Simulation summary

crystal & space group & system & method & remark & substitutional energy [eV] \\
\hline
L12 Rh$_3$Ti & - & W-on-Ti substitution, 1 in every 8 substituted & DFT (PBEsol) & - & 1.0 \\
orthorhombic AgNa$_2$P & Cmcm & Cd-on-Na substitution, 1 in every 16 substituted & PBEsol+D3(BJ) & doubtful: it includes the strain energy of another functional's geometry & 1.2 \\
Ti5Ge3 & P63/mcm & V substituting for Ti (8-fold site), 1 in 20 & hybrid DFT (HSE06) & - & 0.2 \\
FeGa3 & P42/mnm & Ta substituting for Ga (2-fold site), 1 in 24 & DFT (r2SCAN) & doubtful: it includes the strain energy of another functional's geometry & 1.6 \\
trigonal Zr$_2$Y$_3$N$_4$ & P-3m1 & Nb-on-Zr substitution, 1 in every 8 substituted & MACE-MPA-0 (machine-learned potential) & - & 1.5 \\
Cd2SnO4 & Pbam & Pb substituting for Cd, 1 in 8 & hybrid DFT (HSE06) & doubtful: it includes the strain energy of another functional's geometry & 0.8 \\
Sc3RuGa3Ge2 & P31m & Ti substituting for Sc, 1 in 9 & hybrid DFT (HSE06) & - & 1.0 \\
trigonal MoSSe & P3m1 & I-on-Se substitution (site 3 of 3), 1 in every 12 substituted & DFT-LDA & doubtful: it includes the strain energy of another functional's geometry & 1.3 \\
tetragonal TiS$_2$ & I4$_1$/amd & Te-on-Ti substitution, 1 in every 8 substituted & r2SCAN+D3(BJ)+SOC & - & 4.9 \\
tetragonal MoTiBa$_2$O$_6$ & I4/mmm & N-on-O substitution, 1 in every 18 substituted & DFT (PBEsol) & - & 3.0 \\
tetragonal La$_4$CaTe$_5$ & I4/m & P-on-Te substitution (next to 1 Ca and 5 La), 1 in every 15 substituted & DFT (r2SCAN) & - & -0.2 \\
Ti4Co7Ge3Si3 & R3m & Ni substituting for Co (12-fold site), 1 in 14 & DFT-LDA & doubtful: it includes the strain energy of another functional's geometry & 0.2 \\
tetragonal Bi$_2$Cd & I4$_1$22 & Ag-on-Cd substitution, 1 in every 8 substituted & PET-OMat-S (machine-learned potential) & - & 0.4 \\
tetragonal Hf$_2$Ge & I4/mcm & Si-on-Ge substitution, 1 in every 8 substituted & PBEsol+SOC & - & -0.2 \\
hexagonal ZrHfAsP & P6$_3$mc & Ti-on-Zr substitution, 1 in every 8 substituted & r2SCAN+SOC & doubtful: it includes the strain energy of another functional's geometry & 0.7 \\
K3NaCu2As2 & Pm & Cd substituting for Na, 1 in 4 & DFT-LDA & doubtful: it includes the strain energy of another functional's geometry & 1.2 \\
monoclinic ordered W$_{0.5}$Mo$_{0.5}$Pt & Pm & Re-on-Mo substitution (next to 2 Mo, 8 Pt and 2 W), 1 in every 8 substituted & r2SCAN+SOC & doubtful: it includes the strain energy of another functional's geometry & 0.3 \\
orthorhombic AlSc$_2$YN$_4$ & Cmmm & Si-on-N substitution (next to 1 Al, 4 Sc and 1 Y), 1 in every 16 substituted & DFT (PBEsol) & - & 6.5 \\
monoclinic NiRhScSi$_3$ & C2/m & Ga-on-Si substitution (3-fold site), 1 in every 24 substituted & DFT (r2SCAN) & - & 0.2 \\
rhombohedral Mo$_3$NbHf$_2$ & R-3m & W-on-Hf substitution, 1 in every 8 substituted & DFT (r2SCAN) & - & 1.3 \\
Y5Co2Si & Fmmm & Hf substituting for Y (5-fold site), 1 in 20 & PET-MAD-S 1.6 (machine-learned potential) & - & 0.3 \\
Hf2TiTaN & P4/mmm & Nb substituting for Hf, 1 in 12 & DFT (PBEsol) & - & 0.3 \\
WMoS2Te2 & P21/m & Sb substituting for Mo, 1 in 4 & optB88-vdW & doubtful: it includes the strain energy of another functional's geometry & 3.9 \\
CaTa4O11 & P6322 & Hf substituting for Ta (site 2 of 2), 1 in 8 & DFT-LDA & doubtful: it includes the strain energy of another functional's geometry & 1.2 \\
orthorhombic Ag$_2$ClF$_2$ & Fddd & Se-on-Cl substitution, 1 in every 6 substituted & SevenNet-l3i5 (machine-learned potential) & - & 0.8 \\
L10 IrV & - & As-on-vanadium substitution, 1 in every 16 substituted & hybrid DFT (HSE06) & - & 0.4 \\
rhombohedral Sb$_2$Se$_2$Te & R-3m & Mg-on-Sb substitution, 1 in every 14 substituted & r2SCAN+D3(BJ) & doubtful & -1.9 \\
tetragonal Rh$_2$Ru$_4$NbTa & P4/mmm & Ti-on-Nb substitution, 1 in every 4 substituted & r2SCAN+rVV10 & doubtful: it includes the strain energy of another functional's geometry & -0.3 \\
B2 AlNi & - & Ti-on-Ni substitution, 1 in every 16 substituted & PET-OMat-S (machine-learned potential) & - & 1.6 \\
tetragonal Al$_{12}$Ga$_3$Zn & P4/mmm & Cd-on-Al substitution (site 3 of 5), 1 in every 24 substituted & PET-MAD-S 1.6 (machine-learned potential) & - & 0.5 \\
hexagonal InYO$_3$ & P6$_3$cm & La-on-Y substitution (site 2 of 2), 1 in every 6 substituted & DFT (PBEsol) & - & 0.4 \\
Pt2CuIn4 & R-3m & Pd substituting for Pt, 1 in 8 & MS-PBEl & doubtful: it includes the strain energy of another functional's geometry & 0.2 \\